Computed values

r²SCAN predicts that an O atom (bonded to 4 In; to 3 In without the defect; 2.20 Å from the defect) at an O vacancy with one H 4.1 Å away (charge +1; as H on metal; the missing O was bonded to 4 In; the metals nearest to the vacant site are In at 2.2 Å, In at 2.3 Å, In at 2.5 Å, In at 2.7 Å and Zn at 2.9 Å) in amorphous In-Zn oxide (In:Zn = 5:1) (remark: not checked against measurements; a learned potential made the glass; without the cell's charged background, about 0.2 eV higher per unit of positive charge; with the core hole its sign may differ) has an initial-state contribution to the O 1s binding energy shift from the average over O atoms in the defect-free film of 0.33 eV and an O 1s binding energy shift without final-state effects, relative to the same atom in the absence of the defect of 0.25 eV. r2SCAN on HSE06 geometries predicts that a defect pair of a Cd substitutional on Ga and a Zn substitutional on Ga in wurtzite GaN in #186 (charge -1, spin 1/2, about C1 symmetry, nucleus: Cd with 4 N at 2.15 to 2.22 Å, part of the defect, 2.22 Å from the atom with the most spin) (remark: the isotropic part lacks core polarization) has a ¹¹¹Cd isotropic hyperfine coupling constant of 253 MHz and an axial part (A∥ − a$_{iso}$)/2 of the cadmium-111 hyperfine interaction of -35.1 MHz. r²SCAN gives polar Pca2₁ Hf$_{0.5}$Zr$_{0.5}$O$_2$ with anion-site C at 3.12% and charge-compensating O vacancies at 3.12% of the O sites (no applied stress, random alloy modelled by one Hf$_{16}$Zr$_{16}$C$_2$O$_{60}$ SQS, single-domain, axis convention: 1 the longest axis, 3 parallel to P on the fluorite-referenced branch) (remark: not checked against measurements) a piezoelectric coefficient e$_{33}$ of -0.70 C/m², a piezoelectric coefficient e$_{31}$ of -1.16 C/m², a piezoelectric coefficient e$_{32}$ of -1.13 C/m², a piezoelectric coefficient e$_{15}$ of -0.09 C/m² and a piezoelectric coefficient e$_{24}$ of 0.83 C/m². LAK with a full core hole on r2SCAN geometries predicts that an O atom (neighbours Ga at 1.87 Å (which has 4 O), Ga at 1.88 Å (4 O), In at 2.16 Å (5 O); 2.72 Å from the defect) at an O vacancy (charge +2; the missing O was bonded to 2 In and 1 Ga; nearest metals In at 2.2 Å, Ga at 2.8 Å, In at 3.0 Å, Zn at 3.2 Å and Ga at 3.3 Å) in In-Ga-Zn oxide (amorphous, 1:3:2 metal atomic ratio) (remark: such values missed their lab check; a learned potential made the glass) has a chemical shift of the O K absorption edge onset vs. the same atom with the defect absent of -0.29 eV and an O K-edge NEXAFS centroid shift referenced to the same atom without the defect of -0.19 eV. GGA-PBEsol gives an adsorbed Hf monomer at a type-B step (triangular microfacet) on Rh(111) a first-neighbor distance to Rh at the foot of the step of 2.51 angstrom, an atoms-in-molecules (Bader) charge at the step foot of 1.39 e and a magnitude of the Hirshfeld spin moment at the step's foot of 0.00 μB. GGA-PBEsol predicts that a defect pair of a C interstitial and an Al vacancy defect in Al$_3$Lu in #221 (remark: not checked against measurements) has a defect formation energy relative to the lowest-energy C site at the Al-rich limit where a native defect becomes spontaneous of 1.70 eV, a defect formation energy relative to the lowest-energy C site at the Lu-rich limit where a native defect becomes spontaneous of 0.77 eV and a defect formation energy relative to the lowest-energy C site, with chemical potentials halfway between their extremes of 1.23 eV. PBEsol ΔSCF on r2SCAN+rVV10 geometries predicts that a surface O atom (bonded to Zr, and to Hf of the adsorbate; 0.6 Å above the adsorbate-free surface's top heavy atom) beside the adsorbed product of the step O-H* + O-Hf(NMe2)3* → (O)2Hf(NMe2)2* + HNMe2 (earlier: Hf(NMe2)4 binds at O-H and loses NMe2 as HNMe2) on hydroxylated monoclinic ZrO$_2$($\bar{1}$11) surface (4.5 bridging OH/nm²) (areal coverage of 0.75 per square nanometer) (remark: its lab check passed, but had no case like this; the product may have lower forms) has an O 1s core-level binding energy (CLBE, from the surface's pre-adsorption vacuum level, aligned to one measured peak) of 533.78 eV and an O 1s chemical shift referenced to the substrate's own O 1s line of -1.05 eV. r²SCAN gives a defect pair of a Ge substitutional on Al and an O vacancy defect in alpha-Al$_2$O$_3$ (total magnetic moment 0 μB for q = +3 and 1 μB for q = +2, metastable configuration at q = +2) (remark: one charge is never the lowest (negative U); the pair isn't bound at some charges; such values missed their lab check) a photoluminescence linewidth at 0 K for recombination of a conduction-band electron with the defect in charge state +3 of 0.73 eV. r²SCAN predicts that Ag migration by the interstitial mechanism in HfSiO4 in I41/amd (path: the lowest for long-range travel along one line, charge 0) (remark: a rival form or path lies close; the supercell may bias an open shell's anisotropy; not checked against measurements) has a minimum eigenvalue of ΔP$_{ij}$ = P$_{ij}$(saddle) − ⟨P$_{ij}$(ground state)⟩, averaged over orientations, P being the elastic dipole tensor (positive for expansion) of -4.3 eV, a middle eigenvalue of ΔP = P$_{saddle}$ − ⟨P$_{ground}$ state⟩, with ⟨ ⟩ the average over orientations (positive for lattice expansion) of 0.1 eV and a max. principal value of the migration dipole tensor, transition state minus orientational average of the ground state (> 0 for expansion) of 0.4 eV. HSE predicts that Ta at a substitutional site in Ge-I (at the measured lattice, charge -1, spin 1, about Td symmetry, nucleus: Ge with 4 Ge at 2.44 to 2.45 Å, 4.03 Å from the atom with the most spin, mean of 12 alike) (remark: the isotropic part lacks core polarization) has an isotropic ⁷³Ge hyperfine constant of -10.9 MHz and an anisotropic ⁷³Ge hyperfine coupling constant b (A∥ = a + 2b) of -0.29 MHz. PBEsol on HSE06 geometries predicts that N on O's site next to Sc on Hf's site in HfZrO4 in Pc (polar orthorhombic phase, Hf and Zr in alternate (001) planes, charge +3, spin 1/2, on the O site with 2 Hf and 1 Zr at a mean 2.11 Å, about C1 symmetry, nucleus: Zr with 7 O at 2.09 to 2.31 Å, 3.06 Å from the atom with the most spin) (remark: the isotropic part lacks core polarization) has a ⁹¹Zr anisotropic hyperfine coupling constant b (A∥ = a + 2b) of -4.02 MHz. PBEsol on rescaled r2SCAN geometries predicts that decohesion between adjacent (100) planes in ScN in #225 (cleaved between atomic layers 2.25 Å apart, each surface terminated by both Sc and N) (remark: not checked against measurements) has a relaxed W$_{sep}$ (1×1 cell, total for the two surfaces) of 2.66 J m-2, an ideal work of separation W$_{sep}$ to create two unrelaxed surfaces of 2.72 J m-2 and a rigid-block cohesive strength estimated at the separation of maximum traction in r2SCAN of 22.1 GPa. TASK predicts that a •As≡Ga2Al dangling bond with an added F, near the Al$_2$O$_3$/GaAs(001) interface with As termination (1.0 Å deep in GaAs, measured from interface 2, its As-terminated (001) bottom face adjoining Al$_2$O$_3$) (remark: one site in one model; a lower structure may be missing; the passivant doesn't stay bonded at the defect; includes a wider rearrangement of the stack; the defect moves or rebonds away from this site; the same calculation in HSE06 missed its lab check) has a thermodynamic charge-state transition energy (-1/-2) from the valence band top of GaAs of 0.77 eV. RPBE predicts that a lone Y ad-atom on Al(111) (remark: the same calculation in r2SCAN+rVV10 missed its lab check on barriers) has a surface migration energy by the hopping mechanism, easiest direction of 0.124 eV. ωB97X-D3(BJ) gives the gas-phase reaction Mo(MeCp)(CO)(NO) + SiH(OSiH3)3 → MoH(Si(OSiH3)3)(MeCp)(CO)(NO) (second reactant: a molecular model of a hydride; surface modeled: silica) (remark: the bond is only partly broken in the product) a product H-Si distance for the bond that was broken of 1.87 angstrom, a Mayer bond order of the broken H-Si bond in the product of 0.29, a Mo-H distance in the product (new bond) of 1.73 angstrom, a Mayer's bond order for the new molybdenum-hydrogen bond in the reaction product of 0.62, a Mo-Si distance in the product (new bond) of 2.44 angstrom and a Mayer's bond order for the new molybdenum-silicon bond in the reaction product of 0.77. DFT-LDA predicts that defective rutile TiO$_2$ with 4 Ti substituted by V and 1 additional Ti atom removed in a cell of 12 formula units (lowest-energy configuration found, relaxed to zero stress, space group P1, parent rutile axes with a ≤ b) (remark: the same calculation in PBEsol on the r2SCAN+rVV10 structure missed its lab check) has a high-frequency dielectric constant along a of 7.46, an ε$_∞$ along b of 7.41 and a high-frequency dielectric constant along c of 8.46. r2SCAN+rVV10 gives ZnO with dual cation substitution by Na (4.17%) and Al (4.17%) in the layered-hexagonal (h-BN-type) phase, layers held planar (fully relaxed, single Zn$_{44}$Na$_2$Al$_2$O$_{48}$ SQS) an effective coordination number (ECN) of Zn of 4.4, a mean bond length of zinc atoms of 2.023 angstrom, an effective coordination number (ECN) of Na of 4.8, a mean bond length of sodium atoms of 2.200 angstrom, an effective coordination number (ECN) of Al of 4.8 and a mean bond length of aluminum atoms of 1.871 angstrom. r2SCAN molecular dynamics gives one impact of a neutral 25 eV Cl atom on bare Cu(111) slab (θ = 0° from the surface normal, impact parameters b$_1$ = 0.71 Å and b$_2$ = 1.90 Å (both top-layer Cu), T$_{slab}$ = 0 K, depth = 0 at the topmost host atom, negative above) (remark: one trajectory, not a mean) a kinetic energy (KE) of the substrate atoms at a simulation time of 511.8 fs of 4.45 eV. r²SCAN gives an O atom (bonded to 2 Ga and 1 Zn; 3.03 Å from the defect) at an O vacancy holding two H (charge +2; as one H on metal and a hydroxyl; the missing O was bonded to 1 Ga and 3 Zn; nearest metals Ga at 1.8 Å, Zn at 1.9 Å, Zn at 2.5 Å, Ga at 3.2 Å and Zn at 3.2 Å) in a-Ga-Zn-O (cation ratio Ga:Zn = 1:5) (remark: such values missed their lab check; a learned potential made the glass) a ¹⁷O quadrupolar coupling constant C_Q of 4.47 MHz and an asymmetry η$_Q$ of the quadrupole coupling tensor of 0.71. RPBE on r2SCAN geometries predicts that K diffusion by exchange with a vacancy in Ru$_2$Al$_3$ in #139 (substitutional on the Al site, paired with V_Al) (remark: not checked against measurements) has a binding energy of the solute–vacancy pair (positive values mean binding) of 1.02 eV. harmonic transition-state theory on r2SCAN+rVV10//rev-vdW-DF2 gives the reaction SiI3N(C(CH3)(NCH3))(CH3)* → SiI2N(C(CH3)(NCH3))(CH3)* + I* on Co/Si-terminated CoSi2(110) (remark: the same calculation in rev-vdW-DF2 missed its lab check on barriers; a lower, chelated state may have been missed; the saddle has no imaginary mode on a rigid slab; DFT didn't follow the whole path) a decadic logarithm of the forward rate coefficient in s⁻¹ at 200 °C of 12.2, a decadic logarithm of the forward rate coefficient in s⁻¹ at 300 °C of 12.2 and a decadic logarithm of the forward rate coefficient in s⁻¹ at 400 °C of 12.2. HSE06 (partly with r2SCAN force constants) + T-matrix and Boltzmann transport predicts that N on Te's site in ZnTe in F-43m (charge -1, no free-carrier scattering, 1e20 defects/cm³) (remark: the same calculation in r2SCAN missed its lab check on dopants that give free carriers; the defect's scattering is probably a little low) has a mode-averaged phonon-defect scattering rate at 0.5 THz with only the interatomic force constants (IFCs) perturbed of 0.058 ns⁻¹, a mode-averaged phonon-defect scattering rate at 1 THz with only the interatomic force constants (IFCs) perturbed of 2.1 ns⁻¹, a mode-averaged phonon-defect scattering rate at 1.5 THz with only the interatomic force constants (IFCs) perturbed of 26 ns⁻¹ and a mode-averaged phonon-defect scattering rate at 2 THz with only the interatomic force constants (IFCs) perturbed of 92 ns⁻¹. HISS gives a regular Si-Si bond with added OH near the interface of SiO2 on Si0.75Ge0.25(001) strained to Si (1.6 Å into the Si0.75Ge0.25 from interface 1) (remark: one site in one model; shallow levels aren't counted; a lower structure may be missing; its depth differs with its charge) a stable charge state at the VBM of Si$_{0.75}$Ge$_{0.25}$ of 1 e and an equilibrium charge state with E$_F$ at the conduction band edge of Si$_{0.75}$Ge$_{0.25}$ of -1 e. GGA-PBEsol gives Pca2₁ HfO$_2$ with La on 3.12% and P on 3.12% of the cation sites (zero stress, single Hf$_{30}$LaPO$_{64}$ SQS cell, homogeneous polarization switching with polar and spacer layers interchanged) (remark: not checked against measurements) an end-point energy difference of the switching path (final minus initial) at fixed dopant arrangement of 6.9 meV per formula unit and a spontaneous polarization P$_s$ (half the switched charge along c) of 46.8 μC cm⁻².